Calculated properties

Q: What does TM give for MgCd3Cu6Si2 in P3m1 (remark: doubtful: it includes the strain energy of another functional's geometry)?
A: The formation enthalpy is -0.1 eV atom⁻¹.

Task: estimate the PBEsol result for neutral interstitial Al ($\mathrm{Al_{i}}$) in Al$_6$As$_5$Sb in #21 (24-atom cell, from the pure elements).
Answer: ΔE$_f$ 2.7 eV

Q: What does PET-OMat-S (machine-learned potential) give for CoMoNbTi in #44?
A: The formation enthalpy is -0.1 eV atom⁻¹.

Q: What does MS0 give for AuPtScMg(110) in #216 (4.6 Å film) (remark: doubtful)?
A: The D(E) averaged from about 0.2 eV below to about 0.2 eV above E$_F$ is 0.627 states/eV per atom.

Q: What does r2SCAN give for FeCuSb2O6 in R3 (remark: doubtful: it includes the strain energy of another functional's geometry)?
A: The formation enthalpy is -1.3 eV atom⁻¹.

Task: estimate the SG4 result for Al$_6$Sc$_2$Y(10$\bar{1}$0) in #191 (20.1 Å film) (remark: doubtful: it includes the strain energy of another functional's geometry).
Answer: E$_{surf}$ 1.5 J m-2

Task: estimate the PBEsol result for a neutral Se antisite on the Sn site (next to 2 S, 2 Se and 2 Te) in monoclinic Sn₂SSeTe₂ in C2/m (36-atom cell).
Answer: D(E) averaged from about 0.4 eV below to about 0.4 eV above E$_F$ 0.313 states/eV per atom

Q: What does HSE06 give for Cu$_5$Co$_2$ in #12 (remark: doubtful: the cells may be in different spin or electronic states, so their differences needn't come from the stated change)?
A: The total magnetic moment per atom is 0.5 Bohr magnetons per atom.

Task: estimate the rev-vdW-DF2 result for K₂TiBr₄I₂ in C2/m (remark: doubtful).
Answer: average electron effective mass 2.04 m_e

Task: estimate the optPBE-vdW result for Pt$_{16}$ZrHf in #12 (remark: doubtful: it includes the strain energy of another functional's geometry).
Answer: formation enthalpy -0.5 eV atom⁻¹

Task: estimate the HSE06 result for a P-for-Te substitution (PTe) in BiYLaTe in #160 (1 in 7).
Answer: substitutional energy -0.3 eV

Q: What does r2SCAN+D3(BJ)-ATM give for PtSeTe in #12?
A: The D(E) averaged from about 0.4 eV below to about 0.4 eV above E$_F$ is 0.310 states/eV per atom.

Q: What does SG4 give for Zn$_2$HgCd$_2$Se$_5$(11$\bar{2}$0) in #160 (4.2 Å film)?
A: The ionization potential (IP) is 5.6 eV.

Task: estimate the AM05 result for P substituting for N in CaNiN in P42/mmc (1 in 8).
Answer: D(E) averaged from about 0.4 eV below to about 0.4 eV above E$_F$ 0.501 states/eV per atom

Q: What does PET-MAD-S 1.6 (machine-learned potential) give for AlCd$_2$AgSe$_4$ in #121?
A: The VRH shear modulus G is 16.48 GPa, the Young's modulus (Voigt–Reuss–Hill average) is 44.64 GPa, the elastic constant C$_{11}$ is 65.88 GPa, the elastic constant C$_{12}$ is 44.33 GPa, the elastic constant C$_{13}$ is 44.83 GPa and the elastic constant C$_{33}$ is 61.29 GPa.

Task: estimate the HSE06 result for TiZr$_2$HfO$_8$ in #12.
Answer: calculated largest E$_g$ near the Fermi energy 4.100 eV and calculated gap between the highest occupied and lowest unoccupied levels 4.100 eV